Relaxed structures from a DFT study of Ga on Hf's site near the interface of amorphous HfO2 on amorphous InGa3Zn2O8

They can include metastable forms and reference structures, such as a clean host or a free molecule. Learned potentials proposed many of the starting structures, and made any amorphous part.

A periodic cell (Ga31Hf39In10O160Zn20, charge +1), relaxed in r2SCAN:
260
Lattice="11 0 0 0 11 0 0 0 25.96" pbc="T T T"
O 6.347 8.357 -0.002
Ga 0.905 4.818 0.207
O 0.645 1.301 0.355
Ga 1.844 9.326 0.549
O 4.549 5.721 0.743
O 4.308 10.973 0.653
O 0.608 7.988 0.794
O 3.492 8.443 0.909
Zn 4.785 1.873 0.988
O 10.299 5.807 0.956
In 9.736 2.433 1.075
O 7.709 9.943 1.335
Zn 7.294 0.842 1.717
O 1.861 5.484 1.697
O 7.21 5.857 1.71
Zn 7.11 7.956 1.792
In 9.798 9.815 1.832
O 1.045 10.338 1.925
Ga 1.41 1.282 2.104
O 6.236 2.613 2.143
Zn 5.731 4.568 2.083
Ga 4.521 9.765 2.091
O 3.168 2.009 2.169
Ga 0.53 6.756 2.276
O 9.077 7.774 2.332
O 0.6 3.022 2.361
O 9.348 0.861 2.463
Ga 8.918 5.598 2.537
In 3.487 6.758 2.461
O 8.914 3.712 2.558
Zn 2.657 3.82 2.703
O 5.252 8.071 2.858
O 5.781 0.053 2.98
O 1.722 7.851 3.162
O 4.258 4.894 3.383
O 3.356 10.157 3.473
Zn 7.564 2.862 3.63
O 10.607 5.785 3.569
Zn 4.063 1.002 3.699
Ga 1.515 9.664 3.722
Ga 0.175 4.051 3.868
O 1.177 0.758 4.043
O 10.304 9.65 3.994
O 8.183 6.056 4.291
In 10.087 0.804 4.494
In 9.07 7.953 4.491
Ga 6.758 10.661 4.468
O 1.907 4.237 4.567
Ga 5.462 7.897 4.708
O 7.114 8.897 4.699
O 8.022 0.997 4.927
O 3.468 6.894 4.874
O 10.247 2.964 5.028
O 6.622 3.56 5.112
Ga 3.465 5.047 5.155
O 3.695 1.985 5.251
Ga 7.21 5.204 5.55
O 1.613 9.344 5.585
O 5.891 6.453 5.721
O 5.869 0.27 5.963
In 1.891 1.303 5.981
Ga 2.749 8.042 6.091
Zn 5.07 2.908 6.161
O 4.56 8.721 6.321
O 9.72 7.928 6.471
O 10.809 0.359 6.552
Zn -0.001 9.353 6.661
Ga 7.451 1.152 6.755
Ga 10.42 3.422 6.795
O 4.072 4.534 6.836
Ga 4.716 10.419 7.082
O 1.044 2.692 7.301
O 7.9 5.222 7.287
O 10.493 5.175 7.277
O 3.011 0.07 7.375
Zn 5.633 7.267 7.405
O 6.295 2.338 7.588
O 9.07 2.348 7.577
Ga 9.08 6.642 7.623
O 2.001 7.474 7.678
O 8.298 10.801 7.783
Ga 9.92 0.662 8.207
Zn 0.907 5.92 8.198
O 7.37 7.686 8.245
O 5.739 10.436 8.597
In 7.648 3.635 8.691
Ga 4.214 4.701 8.748
O 0.35 9.869 8.667
Ga 7.399 9.473 8.836
O 4.513 6.701 8.876
Ga 2.166 10.391 8.867
Zn 1.819 2.667 8.976
Zn 5.456 1.536 9.19
O 3.779 2.913 9.173
O 10.149 6.923 9.227
Ga 2.812 7.44 9.406
O 2.33 5.518 9.543
O 5.973 4.67 9.581
O 3.41 9.22 9.558
O 1.942 0.816 9.973
Ga 10.657 8.704 9.987
O 9.93 1.086 10.054
O 7.138 2.091 10.129
O 8.886 9.408 10.114
In 6.307 6.682 10.171
O 8.778 4.214 10.433
O 6.363 8.875 10.488
O 1.293 7.838 10.576
O 1.168 3.229 10.702
Ga 9.489 5.899 10.695
Ga 4.798 9.916 10.68
O 4.796 0.729 10.789
Ga 8.316 1.017 11.021
Zn 0.509 0.367 11.123
In 3.31 2.07 11.227
O 8.115 6.926 11.218
Ga 1.812 4.937 11.305
Zn 7.192 3.492 11.649
O 10.849 5.233 11.744
Ga 7.892 8.881 11.657
In 10.388 3.035 11.828
O 3.416 4.087 11.755
O 10.989 9.582 11.811
O 5.127 6.636 11.892
O 7.631 10.797 12.206
O 4.411 9.362 12.383
O 8.514 2.237 12.488
Ga 4.738 5.023 12.548
Ga 1.058 8.055 12.463
O 0.048 1.213 12.803
O 1.987 6.305 12.774
O 2.864 1.052 12.974
O 5.984 3.801 13.057
Zn 5.621 8.064 13.167
O 10.529 7.396 13.353
O 7.507 8.384 13.361
Zn 10.277 10.415 13.422
O 0.871 3.587 13.483
Zn 3.365 10.264 13.613
Hf 0.226 5.502 13.876
O 2.035 8.644 14.008
Hf 7.312 0.732 14.112
Hf 1.542 1.85 14.217
O 4.131 5.298 14.312
Zn 8.854 7.556 14.417
O 9.4 4.622 14.504
Hf 3.108 6.992 14.67
O 8.857 10.666 14.731
O 5.625 1.822 14.904
O 4.875 7.932 14.958
O 0.418 10.735 14.995
Hf 5.089 3.753 15.189
O 8.391 2.061 15.319
O 1.549 5.787 15.332
O 9.71 5.865 15.297
O 6.146 10.449 15.251
O 3.035 2.83 15.446
O 3.052 10.715 15.48
O 6.767 4.876 15.659
Ga 8.281 3.828 15.797
O 0.593 1.961 15.998
Hf 9.918 0.847 16.108
O 7.98 7.831 16.134
Hf 1.422 9.456 16.195
Hf 4.689 0.58 16.325
Hf 6.182 8.717 16.395
O 2.648 7.692 16.59
O 10.907 7.944 16.665
O 0.189 4.169 17.083
Hf 1.923 3.011 17.232
O 5.094 3.867 17.184
Hf 0.867 6.186 17.227
O 10.144 10.34 17.472
O 8.427 4.248 17.558
O 5.444 7.175 17.593
O 4.79 9.774 17.573
O 6.066 1.155 17.702
Hf 6.762 5.564 17.797
Hf 9.104 8.426 17.771
O 3.509 1.681 17.855
O 9.524 1.807 17.87
O 2.074 10.032 17.93
O 7.423 9.602 17.967
O 2.344 4.888 18.09
Hf 3.654 8.097 18.433
O 1.065 1.775 18.683
O 8.192 6.782 18.661
Hf 10.076 3.651 18.752
Hf 5.268 2.757 18.872
O 10.754 5.769 18.901
O 1.668 7.47 18.984
Hf 10.172 0.441 19.24
Hf 6.563 10.981 19.33
Hf 2.691 0.45 19.369
O 6.072 4.707 19.435
O 10.133 8.377 19.549
O 3.875 6.518 19.752
O 6.986 2.059 19.851
O 4.682 0.909 20.013
Hf 1.827 5.602 20.01
O 3.388 9.422 20.045
O 8.836 4.481 20.123
O 8.478 10.78 20.143
O 0.808 10.73 20.216
O 0.749 3.91 20.293
Hf 9.461 6.418 20.425
O 9.873 2.086 20.457
O 4.159 3.416 20.454
Hf 0.917 8.725 20.551
O 6.222 9.735 20.971
O 2.394 1.567 21.156
Hf 4.791 5.295 21.186
Hf 7.72 3.229 21.305
O 0.428 6.741 21.291
O 8.106 7.641 21.328
Hf 0.588 2.307 21.504
O 2.705 5.551 21.803
Hf 8.184 9.578 21.841
Hf 4.421 9.003 21.864
Hf 4.242 1.985 22.035
O 6.682 4.861 21.972
O 5.358 7.146 22.046
O 10.335 9.412 21.959
O 2.328 8.4 22.104
O 9.157 5.589 22.395
O 6.266 2.115 22.501
O 4.253 10.921 22.515
O 4.298 3.95 22.918
Hf 7.282 6.624 22.942
O 8.737 2.776 22.987
O 0.498 3.465 23.118
Hf 1.677 6.743 23.111
O 0.465 0.916 23.215
O 7.298 8.654 23.517
O 8.739 10.725 23.504
Hf 10.73 10.136 23.771
Hf 9.674 4.374 23.909
O 3.203 1.685 24.017
O 0.375 8.178 23.98
O 4.317 8.885 24.01
Hf 7.127 2.165 24.408
O 3.149 6.342 24.424
O 0.356 5.764 24.521
O 5.849 5.928 24.48
Hf 1.293 2.165 24.649
Hf 3.953 10.825 24.552
O 6.098 0.268 24.668
O 8.571 6.437 24.681
Hf 4.18 4.456 24.801
O 1.941 10.256 24.941
O 8.071 3.862 25.123
Hf 7.541 9.945 25.163
O 5.449 2.969 25.405
Hf 10.231 7.329 25.406
Hf 4.689 7.429 25.366
O 10.715 3.473 25.527
O 2.366 3.797 25.477
O 9.649 9.381 25.535
Zn 7.248 5.441 25.821
O 8.225 1.216 25.881

A periodic cell (Ga31Hf39In10O160Zn20, charge +1), relaxed in r2SCAN:
260
Lattice="11 0 0 0 11 0 0 0 25.96" pbc="T T T"
Ga 0.884 4.828 0.19
O 0.643 1.314 0.368
Ga 1.825 9.334 0.549
O 4.535 5.719 0.721
O 4.296 10.974 0.656
O 0.57 8.009 0.796
O 10.276 5.815 0.949
O 3.472 8.442 0.902
Zn 4.766 1.879 0.981
In 9.738 2.426 1.086
O 7.68 9.947 1.323
Zn 7.273 0.84 1.715
O 1.842 5.484 1.682
O 7.192 5.851 1.697
Zn 7.086 7.95 1.792
In 9.781 9.806 1.829
O 1.033 10.34 1.931
Ga 1.402 1.276 2.123
O 6.218 2.609 2.138
Zn 5.713 4.565 2.068
Ga 4.505 9.763 2.093
O 3.158 2.01 2.178
Ga 0.514 6.753 2.267
O 9.037 7.777 2.33
O 0.586 3.015 2.38
In 3.473 6.755 2.45
O 9.332 0.846 2.467
Ga 8.9 5.585 2.526
O 8.889 3.701 2.554
Zn 2.64 3.824 2.702
O 5.234 8.066 2.858
O 5.768 0.05 2.991
O 1.711 7.841 3.153
O 4.246 4.898 3.376
O 3.341 10.15 3.475
Zn 7.544 2.849 3.631
O 10.59 5.78 3.559
Zn 4.045 0.996 3.708
Ga 1.501 9.648 3.73
Ga 0.169 4.052 3.886
O 10.297 9.63 3.989
O 1.167 0.741 4.061
O 8.166 6.037 4.282
In 10.075 0.785 4.5
In 9.051 7.938 4.491
Ga 6.738 10.641 4.482
O 1.903 4.252 4.566
Ga 5.436 7.874 4.716
O 7.092 8.875 4.698
O 8.007 0.974 4.935
O 3.465 6.899 4.882
O 10.237 2.952 5.03
O 6.604 3.537 5.117
Ga 3.464 5.051 5.163
O 3.676 1.954 5.274
Ga 7.204 5.182 5.548
O 1.611 9.319 5.595
O 5.88 6.424 5.72
O 5.862 0.233 5.993
In 1.885 1.245 6.018
Ga 2.745 8.023 6.13
Zn 5.045 2.898 6.171
O 4.561 8.691 6.353
O 9.714 7.896 6.464
O 10.793 0.322 6.554
Zn 10.998 9.313 6.674
Ga 7.44 1.124 6.767
Ga 10.418 3.39 6.801
O 4.062 4.526 6.847
Ga 4.717 10.383 7.121
O 1.031 2.649 7.323
O 10.506 5.14 7.286
O 7.908 5.19 7.279
O 3.011 0.026 7.408
Zn 5.629 7.218 7.416
O 6.275 2.321 7.593
O 9.054 2.309 7.563
Ga 9.095 6.609 7.625
O 2.007 7.437 7.712
O 8.278 10.755 7.784
Ga 9.905 0.614 8.206
O 7.37 7.645 8.243
Zn 0.902 5.882 8.257
O 5.732 10.411 8.649
In 7.669 3.609 8.681
O 0.361 9.824 8.66
Ga 4.186 4.673 8.778
O 4.515 6.66 8.895
Ga 7.424 9.422 8.856
Ga 2.163 10.352 8.906
Zn 1.714 2.668 9.041
Zn 5.424 1.564 9.195
O 3.736 2.878 9.167
O 10.17 6.887 9.219
Ga 2.812 7.4 9.453
O 5.985 4.629 9.598
O 2.326 5.482 9.597
O 3.419 9.184 9.588
O 1.902 0.784 9.987
O 9.886 1.007 10.033
Ga 10.686 8.681 10.002
O 7.141 2.042 10.093
O 8.926 9.332 10.119
In 6.31 6.656 10.187
O 8.824 4.166 10.45
O 6.414 8.848 10.497
O 1.292 7.849 10.617
Ga 4.853 9.91 10.633
Ga 9.524 5.869 10.7
O 4.789 0.737 10.788
O 1.109 3.164 10.789
Ga 8.293 0.938 11.012
Zn 0.442 0.434 11.156
In 3.249 2.035 11.224
O 8.127 6.876 11.207
Ga 1.791 4.858 11.399
Zn 7.192 3.494 11.549
O 3.468 4.062 11.714
O 10.929 5.321 11.734
Ga 7.95 8.825 11.693
O 5.054 6.715 11.869
O 0.017 9.601 11.905
In 10.236 3.167 12.092
O 7.734 10.687 12.236
O 4.528 9.424 12.378
O 8.322 2.119 12.498
Ga 4.694 5.087 12.517
Ga 1.061 8.043 12.519
O 10.943 1.296 12.829
O 2.053 6.343 12.829
O 2.778 0.955 12.933
O 6.157 4.093 12.961
Zn 5.672 8.085 13.176
O 1.165 3.678 13.414
O 7.57 8.259 13.391
O 10.552 7.384 13.481
Zn 10.322 10.458 13.501
Zn 3.436 10.242 13.618
O 9.526 4.311 13.806
Hf 0.196 5.477 13.951
O 2.061 8.673 14.047
Hf 7.433 0.878 14.103
Hf 1.523 1.885 14.159
O 4.232 5.262 14.356
Zn 8.908 7.445 14.54
O 5.727 2.007 14.714
Hf 3.142 6.959 14.676
O 8.928 10.75 14.797
O 4.894 7.967 14.95
Hf 5.646 4.015 15.037
O 0.564 10.976 15.074
O 8.458 2.24 15.329
O 6.143 10.608 15.267
O 1.667 5.712 15.377
O 3.056 2.38 15.503
O 7.165 5.166 15.535
O 3.302 10.572 15.52
Ga 8.842 4.249 15.577
O 10.098 5.837 15.725
O 0.413 2.329 15.861
Hf 4.672 0.927 16.137
Hf 9.9 1.009 16.144
O 7.97 7.881 16.148
Hf 1.557 9.537 16.143
Hf 6.171 8.855 16.4
O 2.664 7.704 16.585
O 10.975 8.169 16.636
O 5.359 3.889 17.012
Hf 0.73 6.318 17.07
Hf 1.968 2.912 17.191
O 0.338 4.157 17.252
O 8.578 4.305 17.468
O 5.489 7.183 17.532
O 10.108 10.442 17.488
O 6.039 1.191 17.623
Hf 6.904 5.647 17.731
Hf 9.146 8.534 17.727
O 3.589 1.807 17.923
O 9.514 1.85 17.949
O 4.923 9.735 17.851
O 7.481 9.679 17.904
O 2.175 10.058 17.906
O 2.27 4.848 18.044
Hf 3.687 8.1 18.399
O 1.113 1.674 18.534
O 8.25 6.861 18.653
Hf 5.353 2.829 18.796
Hf 10.029 3.656 18.82
O 10.766 5.807 18.864
O 1.661 7.521 18.972
Hf 6.465 10.943 19.24
Hf 10.128 0.41 19.276
Hf 2.731 0.453 19.348
O 6.101 4.777 19.338
O 10.152 8.451 19.525
O 3.828 6.421 19.633
O 6.984 2.087 19.81
Hf 1.776 5.638 19.95
O 4.692 0.905 20.016
O 8.802 4.532 20.126
O 3.312 9.391 20.085
O 8.407 10.79 20.125
O 0.824 10.768 20.208
O 0.739 3.901 20.261
O 4.238 3.418 20.409
Hf 9.461 6.484 20.4
O 9.877 2.098 20.477
Hf 0.971 8.762 20.528
O 6.181 9.729 20.948
O 2.397 1.619 21.115
Hf 4.771 5.29 21.139
Hf 7.699 3.224 21.301
O 0.411 6.776 21.262
O 8.089 7.668 21.31
Hf 0.59 2.324 21.523
O 2.68 5.58 21.743
Hf 8.135 9.61 21.817
O 6.66 4.867 21.932
Hf 4.405 9.025 21.866
O 10.299 9.461 21.933
Hf 4.25 1.989 21.99
O 5.32 7.151 21.981
O 2.304 8.418 22.143
O 9.142 5.617 22.385
O 6.269 2.125 22.492
O 4.235 10.943 22.514
O 4.269 3.956 22.878
Hf 7.261 6.632 22.91
O 8.733 2.787 22.98
O 0.496 3.489 23.121
Hf 1.651 6.747 23.084
O 0.451 0.929 23.214
O 7.247 8.661 23.495
O 8.694 10.74 23.498
Hf 10.691 10.146 23.746
Hf 9.653 4.394 23.899
O 3.186 1.7 24.016
O 0.332 8.185 23.958
O 4.312 8.901 24.01
Hf 7.121 2.173 24.408
O 5.821 5.939 24.442
O 3.128 6.345 24.397
O 0.334 5.777 24.516
Hf 3.932 10.844 24.551
O 6.082 0.281 24.672
Hf 1.282 2.17 24.655
O 8.542 6.461 24.665
Hf 4.159 4.455 24.766
O 1.93 10.265 24.942
O 8.039 3.89 25.094
Hf 7.508 9.935 25.147
O 5.431 2.977 25.392
Hf 10.204 7.342 25.395
Hf 4.661 7.431 25.352
O 10.689 3.479 25.523
O 2.348 3.81 25.465
O 9.613 9.389 25.52
Zn 7.214 5.467 25.8
O 8.212 1.24 25.892
O 6.332 8.341 25.956

A periodic cell (Ga31Hf39In10O160Zn20, charge +2, net moment 1 μB), relaxed in r2SCAN:
260
Lattice="11 0 0 0 11 0 0 0 25.96" pbc="T T T"
O 6.351 8.36 0.033
Ga 0.879 4.825 0.189
O 0.617 1.31 0.378
Ga 1.818 9.332 0.552
O 4.544 5.73 0.737
O 4.311 10.976 0.656
O 0.475 8.084 0.864
O 3.464 8.439 0.896
Zn 4.742 1.894 0.96
O 10.267 5.832 0.968
In 9.74 2.408 1.094
O 7.628 9.966 1.3
Zn 7.229 0.856 1.713
O 1.842 5.494 1.67
O 7.198 5.838 1.689
Zn 7.072 7.901 1.789
In 9.826 9.771 1.808
O 1.081 10.36 1.944
Ga 1.409 1.284 2.126
O 6.21 2.601 2.14
Zn 5.706 4.559 2.063
Ga 4.508 9.765 2.086
O 3.161 2.02 2.177
Ga 0.533 6.751 2.277
O 8.955 7.815 2.327
O 9.3 0.789 2.447
O 0.582 3.015 2.392
In 3.489 6.753 2.449
Ga 8.905 5.56 2.527
O 8.876 3.677 2.553
Zn 2.641 3.832 2.709
O 5.25 8.072 2.851
O 5.798 0.06 2.985
O 1.739 7.842 3.146
O 4.253 4.895 3.381
O 3.378 10.153 3.493
O 10.585 5.788 3.558
Zn 4.058 1.009 3.707
Zn 7.54 2.84 3.651
Ga 1.529 9.651 3.733
Ga 0.176 4.057 3.901
O 10.31 9.604 3.966
O 1.168 0.74 4.065
O 8.162 6.028 4.27
In 10.077 0.763 4.495
In 9.038 7.936 4.498
Ga 6.743 10.643 4.496
O 1.908 4.28 4.563
Ga 5.431 7.875 4.72
O 7.087 8.878 4.71
O 8.011 0.982 4.929
O 3.484 6.91 4.879
O 10.241 2.944 5.028
O 6.601 3.53 5.132
Ga 3.476 5.059 5.17
O 3.67 1.963 5.271
Ga 7.207 5.178 5.549
O 1.622 9.319 5.593
O 5.885 6.421 5.716
O 5.864 0.247 5.997
In 1.885 1.236 6.021
Ga 2.758 8.026 6.136
Zn 5.035 2.897 6.186
O 4.571 8.695 6.363
O 10.787 0.308 6.545
O 9.719 7.889 6.46
Zn 0.011 9.298 6.677
Ga 7.448 1.143 6.768
Ga 10.417 3.381 6.802
O 4.058 4.528 6.857
Ga 4.723 10.39 7.124
O 1.027 2.632 7.329
O 10.514 5.133 7.279
O 7.916 5.186 7.277
O 3.015 0.025 7.409
Zn 5.635 7.207 7.416
O 6.27 2.324 7.606
O 9.045 2.303 7.558
Ga 9.105 6.602 7.625
O 2.014 7.432 7.708
O 8.273 10.754 7.77
Ga 9.904 0.602 8.199
O 7.378 7.64 8.234
Zn 0.913 5.869 8.252
In 7.67 3.614 8.687
O 0.372 9.815 8.653
O 5.73 10.428 8.663
Ga 4.18 4.67 8.792
Ga 7.439 9.416 8.841
O 4.524 6.663 8.899
Ga 2.168 10.346 8.906
Zn 1.719 2.647 9.042
Zn 5.422 1.584 9.209
O 3.755 2.853 9.17
O 10.178 6.876 9.22
Ga 2.821 7.393 9.449
O 5.983 4.63 9.602
O 2.344 5.463 9.584
O 3.428 9.181 9.591
O 1.913 0.773 9.991
O 9.889 1.002 10.021
Ga 10.702 8.672 10
O 7.136 2.038 10.098
O 8.938 9.326 10.093
In 6.317 6.653 10.186
O 8.822 4.162 10.448
O 6.429 8.84 10.48
O 1.309 7.831 10.608
Ga 4.879 9.911 10.587
Ga 9.533 5.861 10.702
O 4.806 0.74 10.806
O 1.142 3.152 10.794
Ga 8.302 0.935 11.009
Zn 0.444 0.42 11.152
In 3.24 2.037 11.244
O 8.136 6.877 11.209
Ga 1.805 4.854 11.403
Zn 7.207 3.501 11.565
O 3.496 4.073 11.694
O 10.937 5.302 11.726
Ga 7.975 8.828 11.669
O 5.052 6.748 11.871
O 0.013 9.579 11.88
In 10.251 3.157 12.105
O 7.753 10.674 12.226
O 4.6 9.487 12.376
O 8.324 2.114 12.492
Ga 4.699 5.107 12.523
Ga 1.071 8.028 12.511
O 10.947 1.281 12.82
O 2.062 6.325 12.822
O 2.785 0.931 12.932
O 6.169 4.124 12.959
Zn 5.69 8.096 13.164
O 1.17 3.663 13.413
O 7.584 8.251 13.371
O 10.562 7.374 13.468
Zn 10.329 10.434 13.497
Zn 3.437 10.229 13.624
O 9.529 4.303 13.804
Hf 0.203 5.467 13.951
O 2.091 8.664 14.016
Hf 7.436 0.879 14.109
Hf 1.526 1.865 14.164
O 4.236 5.268 14.355
Zn 8.939 7.447 14.563
O 5.732 2.014 14.704
Hf 3.146 6.958 14.683
O 8.925 10.741 14.789
O 4.904 7.981 14.925
Hf 5.649 4.018 15.039
O 0.559 10.922 15.045
O 8.461 2.235 15.323
O 6.14 10.611 15.266
O 1.666 5.718 15.377
O 3.068 2.384 15.49
O 7.166 5.17 15.535
O 3.304 10.569 15.527
Ga 8.842 4.252 15.577
O 10.094 5.84 15.714
O 0.436 2.274 15.859
Hf 4.665 0.941 16.125
Hf 9.907 1 16.135
O 7.97 7.901 16.144
Hf 1.556 9.531 16.15
Hf 6.171 8.861 16.411
O 2.671 7.709 16.584
O 10.97 8.167 16.636
O 5.361 3.889 17.011
Hf 0.711 6.311 17.07
Hf 1.951 2.892 17.18
O 0.348 4.167 17.262
O 8.582 4.313 17.467
O 5.486 7.177 17.513
O 10.115 10.444 17.488
O 6.025 1.194 17.62
Hf 6.905 5.644 17.733
Hf 9.145 8.543 17.728
O 3.577 1.802 17.916
O 9.52 1.86 17.937
O 4.931 9.726 17.882
O 7.482 9.692 17.902
O 2.161 10.065 17.913
O 2.252 4.832 18.038
Hf 3.685 8.091 18.406
O 1.102 1.683 18.561
O 8.245 6.871 18.653
Hf 5.338 2.833 18.792
Hf 10.027 3.673 18.818
O 10.76 5.82 18.884
O 1.659 7.525 18.975
Hf 6.452 10.944 19.229
Hf 10.126 0.426 19.266
Hf 2.717 0.458 19.349
O 6.094 4.777 19.341
O 10.147 8.465 19.534
O 3.826 6.433 19.639
O 6.969 2.09 19.809
O 4.678 0.914 20.023
Hf 1.77 5.643 19.95
O 8.793 4.544 20.129
O 3.296 9.395 20.094
O 8.401 10.797 20.122
O 0.809 10.777 20.223
O 0.729 3.913 20.284
O 4.22 3.428 20.406
Hf 9.464 6.493 20.395
O 9.857 2.111 20.477
Hf 0.971 8.77 20.521
O 6.173 9.733 20.947
O 2.384 1.621 21.128
Hf 4.766 5.302 21.122
Hf 7.698 3.231 21.283
O 0.411 6.791 21.276
O 8.082 7.673 21.313
Hf 0.576 2.327 21.516
O 2.675 5.591 21.75
Hf 8.131 9.616 21.796
O 6.655 4.871 21.935
Hf 4.401 9.028 21.858
O 10.289 9.455 21.949
Hf 4.237 1.991 21.974
O 5.32 7.155 21.992
O 2.299 8.431 22.161
O 9.141 5.621 22.396
O 6.257 2.136 22.495
O 4.221 10.944 22.517
O 4.257 3.956 22.876
Hf 7.253 6.63 22.896
O 8.718 2.786 22.978
O 0.482 3.482 23.133
Hf 1.643 6.761 23.078
O 0.439 0.929 23.224
O 7.229 8.668 23.496
O 8.677 10.759 23.488
Hf 10.682 10.148 23.746
Hf 9.653 4.382 23.89
O 3.176 1.704 24.03
O 0.336 8.194 23.992
O 4.326 8.905 24.02
Hf 7.1 2.174 24.384
O 3.124 6.356 24.416
O 0.328 5.785 24.531
O 5.817 5.945 24.454
Hf 3.919 10.848 24.546
O 6.068 0.295 24.654
Hf 1.27 2.167 24.657
O 8.524 6.471 24.676
Hf 4.144 4.454 24.752
O 1.925 10.268 24.952
O 8.046 3.866 25.108
Hf 7.499 9.95 25.091
Hf 4.651 7.426 25.342
O 5.428 2.99 25.39
Hf 10.185 7.336 25.397
O 10.68 3.483 25.538
O 2.342 3.809 25.468
O 9.578 9.399 25.521
Zn 7.21 5.441 25.789
O 8.168 1.212 25.926
